First-principles data

At the r2SCAN+rVV10 level, the reaction SnCl4 → SnCl3* + Cl* on a-SiO2 in the dried state (surface concentration of free OH: 1.4/nm²) with Si sites that are strained and exposed (supercell area of 1.45 nm²) (remark: an unconfirmed saddle; one patch of a glass that a learned potential made; the slab has a lower form) shows a Cl–Si separation at the saddle point for the bond that forms of 2.52 Å, a d_TS(Si–O) of the bond cleaved in the reaction of 1.85 Å and a lower limit of the transition-state imaginary frequency of 51 cm⁻¹.
According to r2SCAN+rVV10, the reaction SiHCl* → SiH* + Cl* (decomposition of an adsorbed fragment; the group's Cl moves to a surface Si atom that is two bonds from its site) bridging the two atoms of one dimer (Si and Si) on otherwise clean silicon (001)-(2×1) surface (surface supercell of 2.36 nm²) has a R(Cl-Si) in the transition-state geometry, new bond of 2.26 Å, a d(Si–Cl) at the TS (bond cleaved) of 2.49 Å and a lower bound on the TS imaginary frequency of 107 cm⁻¹.
According to r2SCAN+rVV10, the reaction SiH2Cl* → SiH2* + Cl* (decomposition of an adsorbed fragment; the group's Cl moves to a surface Si atom that is three or more bonds from its site, and its Si atom bonds to a surface Si atom that is two bonds from its site) at the two atoms of one dimer (Si-SiH2Cl and Si-Cl) on otherwise clean Si(001)-2×1 with one Ge atom occupying the closest equivalent top site that is not bonded to the site (surface supercell of 2.36 nm²) has a R(Cl-Si) in the transition-state geometry, new bond of 2.32 Å, a R(Si-Si) in the transition-state geometry, new bond of 3.10 Å, a d(Si–Cl) at the TS (bond cleaved) of 2.51 Å and a lower bound on the TS imaginary frequency of 181 cm⁻¹.
At the r2SCAN+rVV10 level, the reaction ZrCl4 → ZrCl3* + Cl* on amorphous Si3N4 with 4.3 NH2 and 4.3 NH per 100 Å² of surface (supercell area of 1.16 nm²) (remark: one patch of a glass that a learned potential made; the slab has a lower form) shows a Cl–Si separation at the saddle point for the bond that forms of 2.42 Å, a d_TS(N–Si) of the bond cleaved in the reaction of 2.73 Å and a lower limit of the transition-state imaginary frequency of 147 cm⁻¹.